Simulation summary

Q: What does r2SCAN give for hcp Ru (11-22)[1-100] symmetric tilt grain boundary containing C (one solute atom per 0.95 nm²) (remark: this method missed its lab check)?
A: The energy change on moving the solute from an interstitial site in bulk Ru to the most stable segregation site is -0.87 eV.

Task: estimate the PBEsol result for N at the coincidence interface of Ru(0001) with N-terminated TiN(111) (one solute atom per 1.01 nm², matched at 16:13 surface cells, rotated by 13.9°, TiN strained by 0.3% and 0.3%) (remark: not checked against measurements; an idealized interface, with no sites tried inside the TiN).
Answer: energy change on moving the solute from an interstitial site in bulk Ru to the most stable segregation site -0.38 eV